Compound & Space group & System & Functional & Remark & Result \\
\hline
HgBeS2 & Pna21 & interstitial Be & DD-RSH-CAM & further charges may be stable & transition level above valence band (+2/+1) 2.25 eV; transition level below conduction band (+2/+1) 0.70 eV; transition level above valence band (+1/0) 2.25 eV; transition level below conduction band (+1/0) 0.69 eV \\
Te2O3F2 & P-1 & - & r2SCAN+rVV10 with HSE06 band edges & - & p type limit above valence band 1.78 eV; n type limit below conduction band 1.34 eV \\
germanium telluride & Pnma & pair of Ge_Te and Te_Ge antisite defects, charge: 0 & r2SCAN+rVV10 & - & energy to exchange two nearby atoms 1.56 eV \\
Mg₄O₉Sb₂ & P3̄c1 & Cl on the O site, at (x, y, z) = (0.03, 0.35, 0.91), Wyckoff 12g & r2SCAN with HSE06 band edges & further charges may be stable & unpaired electrons (charge +1) 0.00; unpaired electrons (charge 0) 1 \\
Sr2ZnWO6 & P21/c & La on Sr's site & r2SCAN with HSE06 band edges & further charges may be stable; The perfect crystal gains by a distortion that a defect or a carrier set off in another calculation, so it is probably unstable at 0 K, and these numbers are for the undistorted form & unpaired electrons (charge +1) 0.00; unpaired electrons (charge 0) 1 \\
potassium tetrathionate & Cc & N on the O site, 4a site, fractional coordinates 0.12, 0.06, 0.44, growth limit where the defect forms most readily & r2SCAN with HSE06 band edges & - & formation energy with Fermi level at valence band top (charge +1) 2.59 eV; formation energy with Fermi level at valence band top (charge 0) 3.93 eV; formation energy with Fermi level at valence band top (charge -1) 6.08 eV \\
ordered Sn₀.₁₂₅Ge₀.₈₇₅Te & R3m & (011̄5) surface plane, 4 Te termination above 3 Ge, from the bulk band edges & r2SCAN+rVV10 & - & ionization energy 4.41 eV \\
Ba2ZrS4 & I4/mmm & (110) surface, ending in half a plane of S over Ba2ZrS2 & r2SCAN+rVV10 & - & outer atoms move out from slab middle (S) -0.27 Å \\